Relaxed structures from a DFT study of Mg on Al's site at the P core of the 30° Shockley partial in AlP (F-43m)

They can include metastable forms and reference structures, such as a clean host or a free molecule. Learned potentials proposed many of the starting structures, and made any amorphous part.

The defect in the dipole's cell (Al287MgP288, charge -1), relaxed in r2SCAN:
576
Lattice="20.7067 -18.9869 0.9243 19.6401 18.9869 -0.847 0 0 15.4947" pbc="T T T"
P 12.063 9.066 -0.365
Al 14.313 9.848 -0.251
Al 27.748 9.883 -0.297
P 16.602 5.92 -0.204
P 23.326 5.919 -0.163
Al 18.838 6.704 -0.168
Al 25.548 6.717 -0.218
P 18.817 9.074 -0.183
P 25.524 9.075 -0.222
Al 21.054 9.864 -0.174
P 14.339 12.232 -0.23
Al 16.592 13.016 -0.154
Al 23.295 13.028 -0.165
P 21.169 2.757 -0.086
Al 23.385 3.554 -0.107
P 21.058 12.23 -0.141
P 16.643 15.393 -0.07
P 23.314 15.385 -0.088
Al 21.307 0.391 0.037
Al 18.9 16.2 -0.04
Al 12.55 -2.809 0.223
Al 25.949 -2.776 0.227
P 28.292 -6.712 0.373
Al 10.375 -6.095 0.423
P 10.411 -3.791 0.408
P 30.556 -3.484 0.367
Al 30.537 -5.897 0.46
P 8.107 -6.761 0.582
Al 5.901 -2.768 0.692
Al 32.837 -2.799 0.749
P 5.974 -0.447 0.919
P 39.744 -0.411 1.037
Al 3.838 0.384 0.957
P 33.09 -0.412 1.067
Al 37.556 0.403 1.082
P 4.1 2.762 1.185
Al 6.407 3.493 1.305
P 6.421 5.898 1.34
Al 33.37 3.649 1.383
P 33.361 5.992 1.45
P 9.344 -0.644 1.492
Al 31.101 0.644 1.456
Al 8.682 6.658 1.499
P 11.035 2.696 1.606
P 31.126 2.929 1.586
P 13.22 5.911 1.642
Al 28.883 6.764 1.607
P 28.879 9.109 1.622
Al 10.938 9.876 1.55
Al 13.259 3.527 1.709
P 26.673 5.937 1.718
Al 15.46 6.696 1.721
P 15.45 9.075 1.698
Al 24.41 9.877 1.722
P 17.807 2.763 1.818
P 24.506 2.757 1.84
Al 20.031 3.551 1.836
Al 26.704 3.579 1.764
P 19.972 5.92 1.777
Al 22.2 6.713 1.771
P 22.178 9.078 1.759
Al 17.693 9.859 1.752
P 17.708 12.233 1.783
P 24.412 12.237 1.754
Al 19.952 13.027 1.805
Al 11.404 0.335 1.869
P 19.991 15.397 1.885
Al 22.237 16.211 1.87
P 15.763 -0.401 1.969
P 22.441 -0.406 1.988
P 29.119 -0.392 1.978
Al 17.962 0.396 1.958
Al 24.653 0.394 1.967
P 18.08 -16.211 2.119
Al 20.328 -15.413 2.094
P 20.336 -3.557 2.104
Al 15.859 -2.768 2.102
Al 22.565 -2.775 2.113
P 20.39 -13.038 2.166
Al 22.641 -12.255 2.184
Al 15.957 -12.221 2.216
P 15.947 -9.861 2.245
P 22.657 -9.877 2.203
Al 18.182 -9.077 2.201
P 18.157 -6.71 2.183
P 24.898 -6.719 2.22
Al 13.686 -5.942 2.238
Al 20.39 -5.927 2.17
P 13.657 -3.582 2.174
P 27.113 -3.551 2.202
Al 24.906 -9.102 2.254
Al 27.143 -5.939 2.288
Al 9.271 -2.891 2.265
Al 29.361 -2.773 2.256
P 29.407 -9.923 2.38
Al 11.485 -9.128 2.359
P 11.484 -6.793 2.37
P 31.663 -6.708 2.428
Al 7.001 -5.93 2.533
Al 33.924 -5.957 2.621
P 7.013 -3.579 2.6
P 33.967 -3.567 2.701
Al 36.244 -2.794 2.796
P 2.683 -0.404 2.87
Al 0.504 0.403 2.915
P 36.401 -0.413 2.996
Mg 7.442 0.245 2.975
Al 34.227 0.444 3.045
P 7.579 2.771 3.235
P 34.395 2.797 3.306
Al 32.25 6.769 3.412
Al 9.824 3.475 3.487
Al 29.977 3.668 3.546
P 9.841 5.881 3.458
P 30.01 6.005 3.534
P 12.074 9.088 3.509
Al 12.072 6.695 3.558
P 25.528 9.088 3.65
Al 14.321 9.866 3.624
Al 27.752 9.901 3.566
P 14.34 12.251 3.646
P 14.425 2.759 3.682
P 27.816 2.791 3.713
Al 16.656 3.545 3.737
P 16.603 5.919 3.672
P 23.325 5.922 3.709
Al 18.838 6.703 3.708
Al 25.545 6.73 3.657
P 18.82 9.074 3.691
Al 21.057 9.866 3.7
P 21.064 12.232 3.731
Al 16.594 13.026 3.721
Al 23.302 13.035 3.703
P 21.161 2.757 3.786
Al 23.375 3.557 3.767
P 16.641 15.403 3.806
P 23.331 15.393 3.776
Al 18.901 16.205 3.836
P 12.406 -0.418 3.904
P 19.077 -0.4 3.914
P 25.778 -0.41 3.929
Al 14.599 0.39 3.873
Al 21.29 0.39 3.903
Al 27.958 0.443 3.887
P 21.42 -16.21 4.022
Al 23.691 -15.428 4.042
Al 19.194 -2.768 4.028
Al 17 -15.402 4.071
P 17.044 -13.034 4.142
P 23.751 -13.046 4.118
Al 19.286 -12.245 4.111
P 19.295 -9.873 4.135
Al 21.536 -9.091 4.137
P 21.519 -6.717 4.114
Al 17.027 -5.921 4.118
Al 23.758 -5.938 4.143
P 16.974 -3.556 4.054
P 23.709 -3.563 4.07
Al 12.51 -2.78 4.091
Al 25.944 -2.781 4.111
Al 26.016 -12.284 4.192
P 26.033 -9.893 4.2
Al 14.827 -9.073 4.191
P 14.801 -6.713 4.18
P 28.291 -6.716 4.249
P 10.326 -3.622 4.249
P 12.598 -9.871 4.293
Al 28.284 -9.116 4.297
Al 10.346 -5.963 4.287
Al 30.536 -5.909 4.341
P 30.552 -3.494 4.259
P 8.112 -6.74 4.443
Al 32.83 -2.793 4.638
Al 5.918 -2.74 4.591
P 5.904 -0.42 4.84
Al 3.788 0.404 4.832
P 39.723 -0.404 4.919
P 33.056 -0.402 4.951
Al 37.521 0.401 4.962
P 4.098 2.778 5.047
Al 6.41 3.522 5.12
P 6.421 5.917 5.22
Al 33.36 3.647 5.28
P 33.359 5.991 5.33
Al 8.687 6.665 5.365
Al 10.941 9.878 5.427
Al 31.089 0.648 5.487
P 11.023 2.718 5.478
P 31.113 2.935 5.478
P 13.219 5.914 5.519
Al 28.878 6.786 5.483
P 28.874 9.133 5.49
P 9.08 -0.522 5.556
Al 13.25 3.529 5.591
P 26.669 5.949 5.589
Al 15.459 6.698 5.596
Al 22.199 6.71 5.648
P 15.452 9.078 5.57
P 22.177 9.075 5.634
Al 17.697 9.862 5.625
Al 24.408 9.875 5.598
P 24.406 12.233 5.626
P 17.8 2.76 5.695
P 24.495 2.761 5.71
Al 20.027 3.547 5.714
Al 26.69 3.59 5.652
P 19.97 5.916 5.653
P 17.715 12.237 5.654
Al 19.96 13.032 5.676
Al 22.257 16.219 5.734
P 15.708 -0.394 5.846
Al 11.191 0.348 5.801
Al 17.926 0.392 5.831
Al 24.616 0.395 5.838
P 20.007 15.402 5.755
P 22.413 -0.41 5.851
P 29.091 -0.403 5.859
P 18.07 -16.215 5.996
Al 20.321 -15.416 5.966
P 20.388 -13.042 6.04
Al 20.386 -5.93 6.043
P 20.328 -3.561 5.975
Al 15.828 -2.76 5.977
Al 22.555 -2.778 5.986
Al 22.64 -12.259 6.055
Al 15.954 -12.221 6.094
P 15.946 -9.861 6.117
P 22.657 -9.88 6.077
Al 18.18 -9.079 6.075
Al 24.905 -9.104 6.125
P 18.154 -6.712 6.055
P 24.896 -6.722 6.094
Al 13.666 -5.914 6.114
P 13.615 -3.553 6.051
P 27.106 -3.556 6.082
Al 11.465 -9.063 6.233
P 11.443 -6.707 6.242
Al 27.141 -5.943 6.166
Al 29.352 -2.779 6.151
Al 9.193 -2.748 6.175
P 29.409 -9.919 6.256
P 31.665 -6.708 6.307
Al 6.998 -5.952 6.401
Al 33.921 -5.944 6.5
P 7.005 -3.615 6.468
P 33.958 -3.553 6.589
Al 36.238 -2.787 6.674
Al 7.221 0.348 6.659
P 2.692 -0.396 6.767
Al 0.508 0.406 6.799
P 36.376 -0.409 6.879
Al 34.184 0.429 6.984
P 7.521 2.716 7.081
P 34.386 2.788 7.193
P 9.815 5.855 7.335
Al 32.238 6.777 7.284
Al 9.808 3.443 7.354
Al 29.967 3.683 7.441
P 29.997 6.023 7.401
Al 12.057 6.674 7.434
P 12.067 9.073 7.386
Al 27.753 9.909 7.444
P 16.6 5.917 7.547
Al 25.548 6.729 7.538
P 25.53 9.09 7.526
Al 14.316 9.857 7.495
P 14.342 12.242 7.513
P 14.416 2.757 7.561
P 27.806 2.788 7.578
Al 16.649 3.542 7.614
Al 23.381 3.555 7.65
P 23.327 5.922 7.585
Al 18.837 6.703 7.583
P 18.822 9.076 7.565
Al 21.061 9.871 7.574
P 21.073 12.241 7.605
Al 16.596 13.023 7.591
Al 23.313 13.046 7.578
P 21.164 2.756 7.663
P 16.65 15.398 7.672
P 23.353 15.413 7.653
Al 18.909 16.203 7.703
P 12.319 -0.398 7.807
P 19.071 -0.402 7.776
P 25.731 -0.411 7.782
Al 14.538 0.387 7.763
Al 21.286 0.388 7.777
Al 27.911 0.431 7.75
P 21.421 -16.207 7.893
Al 16.987 -15.408 7.949
Al 23.691 -15.423 7.903
P 16.965 -3.556 7.917
P 23.701 -3.569 7.94
Al 19.187 -2.769 7.897
P 17.043 -13.039 8.016
P 23.75 -13.043 7.994
Al 19.284 -12.249 7.985
P 19.295 -9.878 8.007
Al 21.535 -9.095 8.01
P 14.796 -6.71 8.041
P 21.516 -6.722 7.986
Al 17.023 -5.922 7.986
Al 23.754 -5.943 8.017
Al 12.468 -2.756 7.982
Al 25.932 -2.777 7.986
Al 26.009 -12.269 8.062
P 12.591 -9.856 8.146
P 26.031 -9.884 8.076
Al 14.823 -9.07 8.06
P 28.291 -6.716 8.125
P 30.556 -3.494 8.137
Al 28.285 -9.113 8.172
Al 10.313 -5.88 8.184
Al 30.536 -5.901 8.217
P 10.253 -3.517 8.175
P 8.105 -6.729 8.324
Al 5.96 -2.765 8.441
Al 32.826 -2.735 8.528
P 6.117 -0.401 8.63
Al 3.908 0.394 8.676
P 39.737 -0.408 8.79
Al 37.541 0.401 8.824
P 32.962 -0.361 8.864
P 4.096 2.772 8.915
Al 6.378 3.532 8.991
P 6.42 5.92 9.082
Al 33.311 3.631 9.158
P 33.356 5.982 9.192
Al 8.684 6.663 9.244
P 31.081 2.926 9.326
Al 10.939 9.876 9.302
P 10.997 2.697 9.355
P 13.208 5.899 9.395
Al 28.879 6.786 9.358
P 15.448 9.072 9.442
P 28.874 9.132 9.363
Al 13.236 3.512 9.467
Al 26.717 3.572 9.539
P 19.971 5.917 9.527
P 26.675 5.937 9.466
Al 15.451 6.691 9.469
Al 22.2 6.711 9.522
P 22.178 9.077 9.508
Al 17.693 9.86 9.498
Al 24.41 9.878 9.473
P 17.714 12.236 9.527
P 24.409 12.239 9.506
Al 19.96 13.033 9.549
P 17.801 2.759 9.568
P 24.51 2.759 9.591
Al 20.028 3.547 9.589
P 20.011 15.405 9.627
Al 22.264 16.216 9.612
P 15.718 -0.4 9.701
P 22.424 -0.41 9.724
P 28.996 -0.427 9.652
Al 17.932 0.39 9.695
Al 24.632 0.392 9.72
Al 20.324 -15.416 9.839
P 20.329 -3.563 9.842
Al 15.828 -2.765 9.844
Al 11.188 0.341 9.778
P 18.076 -16.215 9.866
P 20.388 -13.043 9.915
Al 22.638 -12.259 9.931
Al 18.18 -9.081 9.944
P 18.155 -6.715 9.921
Al 20.386 -5.932 9.913
P 13.615 -3.563 9.91
Al 22.556 -2.778 9.858
Al 31.047 0.652 9.915
Al 15.947 -12.226 9.964
P 15.947 -9.866 9.982
P 22.654 -9.883 9.953
Al 24.901 -9.106 10.002
P 24.889 -6.727 9.969
Al 13.669 -5.921 9.981
Al 27.132 -5.947 10.039
P 27.089 -3.57 9.952
Al 29.322 -2.754 9.999
P 29.408 -9.921 10.131
Al 11.466 -9.068 10.091
P 11.444 -6.713 10.091
P 31.667 -6.709 10.18
Al 9.222 -2.749 10.226
Al 7 -5.945 10.284
Al 33.926 -5.95 10.365
P 7.011 -3.597 10.361
P 33.977 -3.568 10.442
Al 36.252 -2.788 10.54
P 2.762 -0.396 10.605
Al 7.22 0.383 10.606
P 36.431 -0.417 10.736
Al 0.551 0.399 10.651
P 9.308 -0.511 10.802
Al 34.229 0.375 10.803
P 7.49 2.751 10.947
P 34.386 2.758 11.048
Al 32.242 6.768 11.142
Al 9.791 3.429 11.232
P 9.809 5.844 11.212
Al 30.026 3.697 11.303
P 29.998 6.037 11.281
Al 12.051 6.666 11.309
P 12.064 9.066 11.259
Al 27.754 9.891 11.32
P 14.42 2.741 11.433
P 16.597 5.915 11.42
Al 25.551 6.723 11.407
P 18.818 9.074 11.438
P 25.528 9.083 11.399
Al 14.313 9.852 11.368
Al 21.057 9.869 11.447
P 14.34 12.237 11.386
P 21.169 2.756 11.535
P 27.858 2.763 11.457
Al 16.649 3.541 11.487
Al 23.385 3.553 11.519
P 23.329 5.919 11.458
Al 18.835 6.702 11.455
P 21.066 12.238 11.48
Al 16.593 13.021 11.465
Al 23.306 13.04 11.457
P 16.648 15.397 11.547
P 23.339 15.406 11.536
P 19.093 -0.402 11.636
Al 21.303 0.389 11.647
Al 27.962 0.382 11.623
Al 18.906 16.203 11.576
P 12.44 -0.431 11.71
P 25.752 -0.41 11.678
Al 14.626 0.373 11.656
P 21.429 -16.212 11.764
Al 16.976 -15.415 11.815
Al 23.694 -15.43 11.785
P 16.978 -3.561 11.779
P 23.7 -3.568 11.815
Al 19.197 -2.769 11.765
P 17.041 -13.043 11.885
P 23.753 -13.049 11.867
Al 26.012 -12.279 11.939
Al 19.281 -12.25 11.857
P 19.292 -9.877 11.88
P 26.033 -9.89 11.949
Al 14.83 -9.078 11.926
Al 21.533 -9.094 11.885
P 14.807 -6.72 11.903
P 21.514 -6.721 11.86
Al 17.03 -5.925 11.854
Al 23.753 -5.941 11.891
Al 12.517 -2.788 11.871
Al 25.932 -2.775 11.856
P 12.602 -9.872 11.999
Al 28.286 -9.111 12.046
P 28.296 -6.712 11.996
P 30.567 -3.471 11.988
Al 10.351 -5.984 12.079
Al 30.539 -5.884 12.082
P 10.333 -3.648 12.102
P 8.112 -6.75 12.198
Al 5.942 -2.771 12.327
Al 32.861 -2.768 12.38
P 6.061 -0.403 12.516
Al 31.121 0.653 12.524
P 39.755 -0.407 12.645
Al 3.866 0.393 12.586
Al 37.554 0.399 12.689
P 33.179 -0.433 12.768
P 4.089 2.769 12.802
Al 6.374 3.525 12.89
Al 33.344 3.64 13.004
P 6.418 5.913 12.965
P 33.366 5.989 13.059
Al 8.682 6.658 13.121
P 10.979 2.65 13.226
P 31.137 2.906 13.213
Al 28.878 6.776 13.233
P 28.875 9.119 13.245
Al 10.937 9.876 13.172
Al 13.228 3.484 13.336
P 13.199 5.878 13.267
P 26.674 5.93 13.337
Al 15.443 6.681 13.342
P 15.442 9.063 13.316
Al 24.405 9.866 13.345
P 17.814 2.762 13.438
Al 26.721 3.566 13.376
P 19.972 5.919 13.398
Al 22.201 6.709 13.392
P 22.174 9.073 13.38
Al 17.688 9.854 13.372
P 17.707 12.229 13.401
P 24.399 12.222 13.38
Al 19.952 13.027 13.424
P 24.513 2.757 13.462
Al 20.036 3.551 13.458
P 19.994 15.398 13.502
Al 22.241 16.213 13.492
P 15.812 -0.411 13.571
P 22.428 -0.408 13.608
P 29.203 -0.353 13.57
Al 11.186 0.284 13.61
Al 17.996 0.396 13.568
Al 24.637 0.391 13.595
P 18.079 -16.214 13.733
Al 20.327 -15.417 13.711
P 20.331 -3.559 13.718
Al 15.868 -2.776 13.719
Al 22.559 -2.776 13.732
P 20.39 -13.042 13.786
Al 22.641 -12.259 13.805
Al 15.955 -12.221 13.833
P 22.657 -9.88 13.825
Al 18.181 -9.077 13.819
P 18.156 -6.711 13.796
P 24.9 -6.718 13.841
Al 20.387 -5.928 13.788
P 13.668 -3.596 13.784
P 27.119 -3.545 13.818
P 15.949 -9.861 13.857
Al 24.906 -9.101 13.875
Al 13.694 -5.952 13.854
Al 27.145 -5.93 13.907
Al 29.358 -2.714 13.856
P 29.406 -9.925 14.005
Al 11.487 -9.139 13.961
P 11.494 -6.809 13.961
P 31.664 -6.708 14.047
Al 9.228 -2.931 14.089
Al 6.993 -5.981 14.155
Al 33.927 -5.964 14.243
P 6.987 -3.64 14.233
P 33.98 -3.583 14.322
Al 36.251 -2.79 14.417
P 2.704 -0.401 14.487
Al 7.096 0.346 14.544
Al 0.517 0.403 14.527
P 36.453 -0.416 14.628
P 9.232 -0.635 14.734
Al 34.277 0.431 14.669
P 7.5 2.71 14.832
P 34.41 2.793 14.919
Al 32.251 6.755 15.016
Al 9.804 3.419 15.113
Al 30.002 3.663 15.13
P 9.81 5.835 15.084
P 30.01 6.003 15.152
Al 12.051 6.665 15.18
P 14.436 2.751 15.299
P 27.835 2.786 15.33
Al 27.995 0.43 15.448
Al 16.661 3.548 15.354
P 12.545 -0.446 15.474
P 19.1 -0.4 15.534
P 25.797 -0.405 15.544
Al 14.695 0.388 15.478
P 21.424 -16.209 15.642
Al 19.205 -2.768 15.647
Al 17.003 -15.402 15.688
Al 23.694 -15.43 15.676
P 23.751 -13.048 15.742
Al 19.288 -12.243 15.73
P 21.519 -6.714 15.733
Al 17.035 -5.926 15.736
P 16.988 -3.562 15.669
P 23.712 -3.56 15.688
P 17.047 -13.032 15.76
Al 26.012 -12.28 15.822
P 19.295 -9.871 15.754
P 26.032 -9.889 15.823
Al 14.831 -9.084 15.806
Al 21.536 -9.089 15.758
P 14.813 -6.726 15.793
Al 23.759 -5.936 15.763
P 12.605 -9.888 15.895
Al 28.284 -9.112 15.919
